DFT results

nickel disilicide (NiSi2) (Fm-3m, #225) / r2SCAN / G: 58.2 GPa / E: 156 GPa / Poisson's coefficient ν: 0.34 / density ρ: 4.89 g/cm^3 / B: 163 GPa / universal anisotropy index (5G_V/GR + KV/KR − 6): 1.6 [experiment: density = 4.83 g/cm³ (cubic, 298 K)]
Sr2Pd4GaSi3 (P-4m2, #115) / r2SCAN / G: 35.6 GPa / E: 95.6 GPa / Poisson's coefficient ν: 0.34 / density ρ: 6.67 g/cm^3 / B: 102 GPa / universal anisotropy index (5G_V/GR + KV/KR − 6): 0.88